{"compound": "monoclinic Zn₃SeS₂", "space_group": "Cc, No. 9", "method": "AMSET without the carriers' screening of phonons (r²SCAN's bands fitted to HSE06's, with spin-orbit coupling)", "mobility of electrons at 900 K by AMSET [cm²/(V s)]": 57, "peak power factor with electrons at 900 K by AMSET [μW/(cm K²)]": 4.7, "Seebeck coefficient with 10¹⁹ electrons per cm³ at 900 K by AMSET [μV/K]": -227, "peak figure of merit with electrons at 900 K for an assumed lattice": 0.33, "mobility of electrons at 900 K by AMSET along the second-best axis [cm²/(V s)]": 56, "rate at which polar phonons scatter electrons in the pure crystal at 900 K [per ps]": 144.0}
{"compound": "rhombohedral GaCdPS", "space_group": "R3m, No. 160", "method": "AMSET without the carriers' screening of phonons (r²SCAN's bands fitted to HSE06's, with spin-orbit coupling)", "mobility of electrons at 900 K by AMSET [cm²/(V s)]": 117, "peak power factor with electrons at 900 K by AMSET [μW/(cm K²)]": 9.6, "Seebeck coefficient with 10¹⁹ electrons per cm³ at 900 K by AMSET [μV/K]": -215, "peak figure of merit with electrons at 900 K for an assumed lattice": 0.46, "mobility of electrons at 900 K by AMSET along the second-best axis [cm²/(V s)]": 122, "rate at which polar phonons scatter electrons in the pure crystal at 900 K [per ps]": 75.9}
{"compound": "orthorhombic SnZrTe₄", "space_group": "Cmc2₁, No. 36", "method": "AMSET without the carriers' screening of phonons (r²SCAN's bands fitted to HSE06's, with spin-orbit coupling)", "mobility of electrons at 900 K by AMSET [cm²/(V s)]": 16, "peak power factor with electrons at 900 K by AMSET [μW/(cm K²)]": 13.0, "Seebeck coefficient with 10¹⁹ electrons per cm³ at 900 K by AMSET [μV/K]": -397, "peak figure of merit with electrons at 900 K for an assumed lattice": 0.87, "mobility of electrons at 900 K by AMSET along the second-best axis [cm²/(V s)]": 10, "rate at which polar phonons scatter electrons in the pure crystal at 900 K [per ps]": 120.9}
{"compound": "monoclinic InBiS₃", "space_group": "P2₁/m, No. 11", "method": "AMSET without the carriers' screening of phonons (r²SCAN's bands fitted to HSE06's, with spin-orbit coupling)", "mobility of electrons at 900 K by AMSET [cm²/(V s)]": 8, "peak power factor with electrons at 900 K by AMSET [μW/(cm K²)]": 2.9, "Seebeck coefficient with 10¹⁹ electrons per cm³ at 900 K by AMSET [μV/K]": -348, "peak figure of merit with electrons at 900 K for an assumed lattice": 0.23, "mobility of electrons at 900 K by AMSET along the second-best axis [cm²/(V s)]": 7, "rate at which polar phonons scatter electrons in the pure crystal at 900 K [per ps]": 324.5}
{"compound": "BiGa2Se4", "space_group": "P4/nnc", "system": "temperature: 900, bands: hse06, carriers: electrons, doping: 19", "method": "AMSET without the carriers' screening of phonons (r²SCAN's bands fitted to HSE06's, without spin-orbit coupling)", "mobility of electrons at 900 K by AMSET [cm²/(V s)]": 2, "mobility of electrons at 900 K by AMSET along the second-best axis [cm²/(V s)]": 1, "share of polar phonons in the pure crystal's scattering of electrons at 900 K [%]": 94, "rate at which polar phonons scatter electrons in the pure crystal at 900 K [per ps]": 455.4, "mobility with 10¹⁹ electrons per cm³ at 900 K by AMSET [cm²/(V s)]": 2, "conductivity with 10¹⁹ electrons per cm³ at 900 K by AMSET [S/cm]": 3}
{"compound": "trigonal ULu₂O₆", "space_group": "P321, No. 150", "system": "temperature: 900, carriers: electrons, doping: 19", "method": "AMSET, without screening, in r²SCAN", "mobility of electrons at 900 K by AMSET [cm²/(V s)]": 0.0, "Seebeck coefficient with 10¹⁹ electrons per cm³ at 900 K by AMSET [μV/K]": -638, "peak power factor with electrons at 900 K by AMSET [μW/(cm K²)]": 0.4}
{"compound": "nitratine (NaNO₃)", "space_group": "R3̄c, No. 167", "method": "AMSET without the carriers' screening of phonons (r²SCAN's bands fitted to HSE06's, with spin-orbit coupling)", "mobility of electrons at 900 K by AMSET [cm²/(V s)]": 0.0, "peak power factor with electrons at 900 K by AMSET [μW/(cm K²)]": 0.9, "Seebeck coefficient with 10¹⁹ electrons per cm³ at 900 K by AMSET [μV/K]": -562, "peak figure of merit with electrons at 900 K for an assumed lattice": 0.08, "mobility of electrons at 900 K by AMSET along the second-best axis [cm²/(V s)]": 0.0, "rate at which polar phonons scatter electrons in the pure crystal at 900 K [per ps]": 3017.9}
{"compound": "In2Ga4O9", "space_group": "C2/m", "system": "temperature: 900, bands: hse06, carriers: electrons, doping: 19", "method": "AMSET without the carriers' screening of phonons (r²SCAN's bands fitted to HSE06's, with spin-orbit coupling)", "mobility of electrons at 900 K by AMSET [cm²/(V s)]": 20, "mobility of electrons at 900 K by AMSET along the second-best axis [cm²/(V s)]": 20, "share of polar phonons in the pure crystal's scattering of electrons at 900 K [%]": 99, "rate at which polar phonons scatter electrons in the pure crystal at 900 K [per ps]": 312.9, "mobility with 10¹⁹ electrons per cm³ at 900 K by AMSET [cm²/(V s)]": 17, "conductivity with 10¹⁹ electrons per cm³ at 900 K by AMSET [S/cm]": 28}